According to r2SCAN+rVV10, GeH4 adsorbed on bare Pt(111) (coverage 0.94 per nm², reacted: split into GeH (on Pt) and 3 × H (on Pt), 3 Ge-H bonds opened) has a shortest bond from adsorbate Ge to surface Pt of 2.37 Å and a shortest bond from adsorbate H to surface Pt of 1.83 Å.